Formula	Space group	System	Theory	Remark	Result
AlB2	P6/mmm	point defect Ge_Al, sublattice concentration 1/8	LDA	-	density of states within about 0.4 eV of the Fermi level 0.126 states/eV per atom
C4Hf8N	R-3m	point defect Zr_Hf (3-fold site), sublattice concentration 1/16	r2SCAN	-	lattice constant a 6.542 Å; lattice constant c 15.82 Å; mean distance from the doped site to its 3 nearest neighbours 2.289 Å; change in volume per atom 0.322 %
InMgS4Sc	Imma	point defect O_S (next to 1 In, 1 Mg and 2 Sc), sublattice concentration 1/16	DD-RSH-CAM	-	calculated widest gap near the Fermi level 2.181 eV; calculated gap between filled and empty levels 2.181 eV
Al3CoNb2	-	(10-10) film, ~13 Å thick, indexed on the ordered crystal's axes, outermost Al replaced by Si	HSE06	-	work function 3.95 eV
AlCu2Sc3(101) slab	P4/mmm	6.1 Å slab	PET-OMat-S (machine-learned potential)	-	surface energy 1.40 J/m2
La4Cu3S4O4	Fmm2	neutral O vacancy (site 1 of 2), 30-atom cell	r2SCAN	-	mean outward shift of the defect site's first shell of neighbours 0.198 Å; largest shift of a host atom 0.228 Å
Li2CuTaTe4	P-42m	-	PBEsol	-	static dielectric constant 6.5
B20 NiSi	P2_13	point defect Pd_Si, sublattice concentration 1/16	r2SCAN	-	substitution energy -1.65 eV
Al4Pt3Rh	Im-3m	-	PBEsol	-	formation energy -0.97 eV/atom
AlAsB3P3	Pm	point defect Si_As, sublattice concentration 1/8	r2SCAN	-	substitution energy 0.85 eV
Nb3SiN	Cmcm	neutral B interstitial, 30-atom cell	r2SCAN	-	density of states within about 0.4 eV of the Fermi level 0.445 states/eV per atom
AgAu3O10Ru2	Pmm2	-	vdW-DF-cx	-	density of states within about 0.4 eV of the Fermi level 0.236 states/eV per atom
β-CuPd	-	point defect Cd_Cu, sublattice concentration 1/16	MS1	doubtful: it includes the strain energy of another functional's geometry	substitution energy -0.44 eV
Tl2NiBr4	P4/mmm	-	r2SCAN	-	volume 34.2 Å³/atom
Ga5PdSc	P4/mmm	-	r2SCAN	-	lattice constant a 4.266 Å; lattice constant c 6.607 Å
MoTaW2(110) slab	P4mm	6.7 Å slab	WC	-	work function 5.03 eV
NiTa2O6	P42/mnm	(001) surface, 18.0 Å film	r2SCAN	-	surface energy 2.54 J/m2
Co2Sc2Si(100) slab	C2/c	12.7 Å slab	r2SCAN	-	surface energy 1.93 J/m2
Mg2La2BiSbO	Cmcm	-	r2SCAN	-	density of states within about 0.4 eV of the Fermi level 0.437 states/eV per atom; energy of mixing from Mg2La2Sb2O and Mg2La2Bi2O in the I4/mmm structure 2.100 meV/atom
MgRuAs	P4/nmm	neutral Mg vacancy, 24-atom cell, from the pure elements	PBEsol	-	formation energy 0.89 eV
F8Fe2Hf(110) slab	I-42m	10.4 Å slab	PET-OMat-S (machine-learned potential)	-	surface energy 0.77 J/m2
S3Se3Sn4Te2	Pm	neutral point defect V_Sn (next to 2 S and 4 Se), periodic cell with 24 atoms	LDA	-	density of states within about 0.4 eV of the Fermi level 0.256 states/eV per atom
Cu2Se3Si	Imm2	-	PET-MAD-S 1.6 (machine-learned potential)	-	formation energy -0.35 eV/atom
Au10SrZn2	P-1	neutral point defect V_Au (14-fold site), periodic cell with 26 atoms	r2SCAN	-	mean outward shift of the defect site's first shell of neighbours -0.030 Å; largest shift of a host atom 0.175 Å
CoLa3(001) slab	Pnma	6.5 Å slab	AM05	doubtful: it includes the strain energy of another functional's geometry	surface energy 1.08 J/m2
FeNi2Pt3	P-1	-	PBEsol+DMFT	-	largest lasting moment of a d shell in the paramagnet 2.834 μB; largest instantaneous moment of a d shell 2.990 μB
PdTa(110) slab	P4/mmm	9.8 Å slab	r2SCAN+SOC	-	work function 4.29 eV
Nb4Rh5As5	I-4	Se substituting for As (8-fold site), 1 in 15	r2SCAN+D3(BJ)-ATM	-	calculated widest gap near the Fermi level 0.998 eV; calculated gap between filled and empty levels 0.000 eV
CuGeSc	P31m	point defect Al_Ge (next to 3 Cu and 6 Sc), sublattice concentration 1/9	r2SCAN	-	substitution energy 1.36 eV
Mg6YTi	P4/mmm	Sc substituting for Y, 1 in 4	PBEsol	-	lattice constant a 6.367 Å; lattice constant c 4.380 Å; mean distance from the doped site to its 12 nearest neighbours 3.167 Å; change in volume per atom -1.265 %
TeTi	I4_1md	neutral point defect N_i, periodic cell with 36 atoms	HSE06	-	calculated gap between filled and empty levels 0.000 eV
fergusonite LuNbO4	C2/c	(010) surface, 5.4 Å film	HSE06	-	electron affinity 2.60 eV